First-principles data

crystal; space group; method; remark; magnetic moment [μB/atom]
LiYTl; P6̄2m, #189; r²SCAN; -; 0.00
Bi₂Se₃; P2₁2₁2₁, #19; r2SCAN+rVV10; -; 0.00
MgSn₂F₆; P3m1, #156; r2SCAN+rVV10; -; 0.00
Ba2SrZrO5; Imm2; HSE06; -; 0.00
Sr₃YbNiO₆; C2/c, #15; r2SCAN+U; the magnetic order is undecided; 0.00
YGeAs; P3m1; r²SCAN; -; 0.00
Li2MnTeSe; I212121; HSE06; -; 0.00
Ca₄TiSn₃O₁₂; R3, #146; HSE06; -; 0.00
Cs₂TlLuF₆; Fm3̄m, #225; GGA-PBE; -; 0.00
TlCuTe; Pnma, #62; r2SCAN+rVV10; -; 0.00
HgB2S4; P-1; r2SCAN+rVV10; -; 0.00
CsCrTe2; P63/mmc; r²SCAN; -; 0.00
RbInO₂; R3̄m, #166; r2SCAN+rVV10; -; 0.00
Rb2YBiS4; P2/c; r2SCAN+rVV10; -; 0.00
ordered KW₁.₅Mo₁.₅Te₃; Pm, #6; r2SCAN+rVV10; -; 0.00
U2TiO6; Ccce; r²SCAN; the magnetic order is undecided; 0.44
CsCdAs; P4/nmm, #129; r2SCAN+rVV10; -; 0.00
half-Heusler MgNiBi; -; GGA-PBE; -; 0.00
KHf₂Se₆; Immm, #71; r2SCAN+rVV10; -; 0.00
TaMoSe₄; Pm, #6; r2SCAN+rVV10; -; 0.00
ZnHfO₃; R3c, #161; r²SCAN; -; 0.00
NaLaS₄; I422, #97; r²SCAN; -; 0.00
RbMnPdBr₅; P2₁/m, #11; r2SCAN+U+rVV10; -; 0.00
KNi4Te4; I4/mmm; r2SCAN+rVV10; -; 0.00
AcAl₂Si₂; I4/mmm, #139; r²SCAN; -; 0.00
RbKIF₂; I4/mmm, #139; r2SCAN+rVV10; -; 0.00
ZnMn₂S₃; Cm, #8; r2SCAN+rVV10; -; 0.00
Ba₄Pt₇Si₂; R3̄m, #166; r²SCAN; -; 0.00
LiFeN; Pmma, #51; r²SCAN; -; 0.00
RbRa₂Nb₃O₁₀; P1, #1; HSE06; -; 0.00
CH₂I₂; Fmm2, #42; r2SCAN+D4; -; 0.00
YGaI; P3̄m1, #164; r2SCAN+rVV10; -; 0.00